Computed values

WC run on Mo2W5 (space group R-3m) finished: electronic DOS in a window of about ±0.2 eV centered on the Fermi energy = 0.500 states/eV per atom
revTPSS run on CoNiGeSi3 (space group R3m, no. 160) finished: electronic DOS in a window of about ±0.2 eV centered on the Fermi energy = 0.205 states/eV per atom
r2SCAN+SOC run on TaNb3Mo4 (space group Pmmm) (remark: doubtful) finished: electronic DOS in a window of about ±0.2 eV centered on the Fermi energy = 0.591 states/eV per atom
OFR2 run on TiZrCN (space group R3m, no. 160), constrained to the HfZrCN lattice finished: electronic DOS in a window of about ±0.2 eV centered on the Fermi energy = 0.346 states/eV per atom, ⟨vF⟩ = 5.943 10⁵ m/s